o-HfO<sub>2</sub> (Pca2₁, polar), single-domain (011) epitaxial film at -2% in-plane biaxial strain, 1 ∥ long axis, 3 ∥ polarization defined relative to the fluorite phase; r2SCAN meta-GGA (remark: not checked against measurements); stiffness coefficient C11 460 GPa; stiffness coefficient C22 451 GPa; stiffness coefficient C33 430 GPa; stiffness coefficient C23 151 GPa; stiffness coefficient C13 143 GPa; stiffness coefficient C12 185 GPa
bare (110) face of tungsten, reaction FC6H4NH2 → C6H5FN* + H* (by N-H scission), 1.13 nm² of surface per supercell; rev-vdW-DF2//r2SCAN+rVV10 (remark: r2SCAN+rVV10 missed its lab check on barriers); reaction barrier from the adsorbed state 0.89 eV; E<sub>TS</sub> − E(separated reactants) -2.17 eV
defect complex of an oxygen vacancy and an added hydrogen atom near the a-HfO<sub>2</sub>/a-SiO<sub>2</sub> heterointerface, z = 1.2 Å into amorphous HfO<sub>2</sub>, with z = 0 at interface 1; HSE06 hybrid DFT (remark: one site in one model; a metastable level; the passivant doesn't stay bonded at the defect; this method missed its lab check); defect level (+2/+1) above E<sub>V</sub> of a-HfO<sub>2</sub> 1.59 eV
gas-phase dissociative ionization e⁻ + TaF4(OSiMe3) → TaF4 + OSiMe3⁺ (rearranged) + 2 e⁻; PBE0-D3(BJ)//ωB97X-D3(BJ) (remark: not checked against measurements); E<sub>th</sub> (thermochemical, 0 K) 11.38 eV
B3 aluminum arsenide, C incorporated on the Al sublattice, defects of charge -1, ignoring scattering from mobile carriers; r2SCAN + T-matrix and Boltzmann transport (remark: this method missed its lab check on dopants that give free carriers; the defect's scattering is probably a little low); lattice thermal conductivity at room temperature for a defect concentration of 1 × 10¹⁷ cm⁻³ 100 W m-1 K-1; lattice thermal conductivity κ<sub>L</sub> (300 K, 1e18 defects/cm³) 98.1 W m-1 K-1; κ<sub>lat</sub>(300 K) at a defect concentration of 1×10¹⁹ cm⁻³ 82.1 W m-1 K-1; lattice thermal conductivity κ<sub>L</sub> (300 K, 1e20 defects/cm³) 40.7 W m-1 K-1; lattice thermal conductivity at room temperature for a defect concentration of 1 × 10²¹ cm⁻³ 13.3 W m-1 K-1
gas-phase reaction ZnH(NMe2) → ZnH2 + MeN=CH2; CCSD(T)//PBE0-D3(BJ) (remark: not checked against measurements); one-step enthalpic barrier at 298 K 168.6 kJ/mol
amorphous Si<sub>3</sub>N<sub>4</sub>, surface groups: 4.3 NH<sub>2</sub>/nm² + 4.3 NH/nm², reaction [C2H3O2]* + MoF6 → F* + [C2H3O2]MoF5 at a full inhibitor layer of acetic acid (bound by AcOH + NH2* → C2H3O2* + NH3; 4.3 per nm²), less one molecule per cell,, 10 Pa gas pressure, 1.16 nm² cell; transition-state theory on optB88-vdW//r2SCAN+rVV10 (remark: not checked against measurements; a higher saddle may lie on the way; an unconfirmed saddle; its edge-sharing tetrahedra may be unusually reactive; one patch of a glass that a learned potential made; the slab has a lower form; with estimated vibrations); log k (base 10, k in s⁻¹) for the surface reaction from the adsorbed state at 400 °C 3.0
CH<sub>3</sub>O/β-Mo<sub>2</sub>N(001) (mixed Mo/N termination); rev-vdW-DF2; smallest bond length between O of the adsorbate and Mo of the surface 1.95 Å; longest C-H bond length in the adsorbate 1.13 Å; d(C–O) in the adsorbate 1.39 Å